compound & case & functional & remark & reaction energy per H of filling the vacancy from H2 gas (negative if favourable) (charge 0 when empty and +1 when filled, Fermi level at the conduction band minimum) [eV] & reaction energy per H of filling the vacancy from H2 gas (negative if favourable) (charge +2 when empty and +1 when filled, Fermi level at the conduction band minimum) [eV] \\
\hline
V_O filled by one H in amorphous Sn-Zn-O, Sn:Zn = 1:2 & mean over sites & DFT-HSE06 & a learned potential made the glass; not checked against measurements & -0.04 & -0.72 \\